Calculated properties

| compound | symmetry | system | theory | remark | relaxation energy in charge state +2, from the equilibrium geometry of charge state +3 [eV] | Huang-Rhys parameter for charge state +2, from the relaxed geometry of charge state +3 |
|---|---|---|---|---|---|---|
| monoclinic HfO2 | P21/c | C_O-H_i, O site with Hf coordination number 3 and average bond distance 2.08 Å, supercell moment 0 μB for charge +3, 1 μB for charge +2, metastable atomic arrangement for charge +2 | HSE06 hybrid DFT | it has rearranged away from the named sites; one charge is never the lowest (negative U); from an extrapolated curve; such values missed their lab check | 1.02 | 32 |